{"formula": "unsupported 6-cation-layer ZrO2 (001) slab cleaved from the tetragonal P42/nmc phase", "case": "indexed on a 3.6 × 3.6 × 5.2 Å cell, with 2 NH3 taken up on each face per 26 Å² cell", "xc": "r²SCAN+rVV10", "remark": "not checked against measurements; the bare film is only metastable; it may have no barrier to the lower form; sensitive to the arrangement of H; only metastable", "ionisation energy minus that of the adsorbate-free film (taken from the bulk valence band edge, mean of both sides) [eV]": -3.62}